Simulation summary

| crystal | symmetry | functional | mass per unit volume [g/cm^3] | E_compound − E_competing phases [meV/atom] |
|---|---|---|---|---|
| NaCuO2 | Pmmn | r2SCAN+U | 4.36 | 5 |